Simulation summary

Crystal  Space group  Method  Result
Pd2PtCu4  R-3m  DFT-r2SCAN  volume per atom 13.2 Å³/atom
GdY2Sc3O6(O2)3  Cm  DFT-r2SCAN  E<sub>form</sub> -3.13 eV/atom